Computed values

| compound | symmetry | system | lab value | method | remark | average electron effective mass [m_0] |
|---|---|---|---|---|---|---|
| BaSr2AlO4F | I4/mcm | -2.4% biaxial strain in the (110) plane, other dimensions held | - | r2SCAN+D3(BJ)-ATM | - | 1.11 |
| SrPbW2O8 | I-4 | on the lattice of BaSrW2O8 | - | GAM | - | 1.29 |
| YF3 | Pmmn | - | - | LDA | doubtful | 2.53 |
| C4H16Cl6N2Pt | Immm | - | - | mBEEF | doubtful | 1.71 |
| Ca2TeSO8 | P-4m2 | - | - | HSE06 | - | 1.30 |
| ZnSe | R3m | - | ZnSe (F-43m): electron mass = 0.16 m_e (zone-centre band edge, estimated for 0 K) | LDA | - | 0.09 |
| Sr3As2 | Immm | - | - | HISS | - | 0.22 |
| Be2Zn2TeS3 | Cm | - | - | rMS-RPBEl | doubtful | 0.41 |
| CdZnGeO4 | P2/m | - | - | GGA-PBEsol | - | 0.17 |
| Pb4Mg2Se5Te | P-3m1 | +2.4% biaxial strain in the (11-20) plane, other dimensions held | - | HSE06 | - | 0.26 |
| C17H15PO4 | P1 | - | - | r2SCAN+D3(BJ)-ATM | doubtful: the cell isn't fully relaxed | 3.34 |
| ScInO3 | R-3 | - | - | SCAN | - | 0.45 |
| C28H32ZnO9 | C2 | - | - | rVV10 | doubtful: the cell isn't fully relaxed | 2.82 |
| BaLa2MgS5 | I4/mcm | -2% uniaxial strain along [110] | - | r²SCAN | - | 0.53 |
| Cu2CdSiSe4 | I-42m | - | - | TASK | - | 0.16 |
| Na2MgTiS4 | I-42m | - | - | GGA-PBEsol | - | 1.36 |
| RuO4 | C2/c | at 2 GPa | - | HSE06+D3 | - | 2.22 |
| BaPb2Ta2O8 | R3m | - | - | GGA-PBEsol | - | 0.98 |
| La2ScAlSe6 | Fm-3m | - | - | r²SCAN | - | 0.61 |
| C2H7N3O2 | P-1 | - | - | rVV10 | - | 3.36 |
| Ge2C3 | C2/m | on the lattice of Si2C3 | - | GFN1-xTB (tight binding) | - | 0.41 |
| ordered Mg0.25Zn0.75S0.25Te0.75 | R3m | - | - | rMGGAC | - | 0.27 |
| Mg7Se5Te2 | R3m | +2% uniaxial strain along [11-20] | - | SCAN | - | 0.21 |
| NaBeSb | P4/nmm | - | - | MS2 | - | 0.33 |